At the DFT (PBEsol) level, Cs2AgYCl6 (#225) shows a directionally averaged hole effective mass (harmonic mean) of 0.838 m_e. At the r2SCAN+D3(BJ) level, calomel (HgCl) shows a directionally averaged hole effective mass (harmonic mean) of 1.228 m_e. According to r2SCAN meta-GGA, HfSnSSe3 (#156) has a directionally averaged hole effective mass (harmonic mean) of 0.296 m_e. At the r2SCAN meta-GGA level, ZrSiO4 (#65) shows a directionally averaged hole effective mass (harmonic mean) of 1.711 m_e. According to LAK, Zn2SSe (#156) ((0001)-plane biaxial strain: -0.8%) has a directionally averaged hole effective mass (harmonic mean) of 0.449 m_e. According to DFT (PBE), Ba3HfTi2O9 (#25) (uniaxial strain ε = +1.6% along [010]) (remark: doubtful) has a directionally averaged hole effective mass (harmonic mean) of 1.320 m_e. According to AM05, Cs5RbBr6 (#10) (remark: doubtful) has a directionally averaged hole effective mass (harmonic mean) of 1.413 m_e. According to revPBE, Al4P3As (#8) (uniaxial strain ε = -2.4% along [010]) has a directionally averaged hole effective mass (harmonic mean) of 0.329 m_e. At the DFT (PBEsol) level, SrSnTi2O6 (#123) (at a pressure of 4 GPa) (remark: doubtful) shows a directionally averaged hole effective mass (harmonic mean) of 0.785 m_e. According to DFT (PBEsol), 2H-AgAlO2 ((0001)-plane biaxial strain: +0.5%) (remark: doubtful) has a directionally averaged hole effective mass (harmonic mean) of 1.998 m_e. At the DFT (PBEsol) level, ZrSi3O8 (#115) ((001)-plane biaxial strain: -1.5%) (remark: doubtful) shows a directionally averaged hole effective mass (harmonic mean) of 1.823 m_e. At the rSCAN level, YNbO4 (P-4m2) (remark: doubtful) shows a directionally averaged hole effective mass (harmonic mean) of 1.390 m_e. According to r2SCAN meta-GGA, Sr3As4 (#43) (at the lattice parameters of Sr3P4) has a directionally averaged hole effective mass (harmonic mean) of 0.818 m_e. According to DFT (PBEsol), Cd3SeTe2 (Imm2) has a directionally averaged hole effective mass (harmonic mean) of 0.136 m_e. At the r2SCAN meta-GGA level, CdSiP2 (I-42d) (on the lattice of CdSiAs2) shows a directionally averaged hole effective mass (harmonic mean) of 0.248 m_e. Experimentally, unstrained CdSiP2 (chalcopyrite, I-42d) has a hole mass of 0.7 m_e. At the GLLB-SC level, a sheet of Bi4S3Te3 (+1.6% biaxial strain in its plane) (remark: doubtful) shows a directionally averaged hole effective mass (harmonic mean) of 0.305 m_e.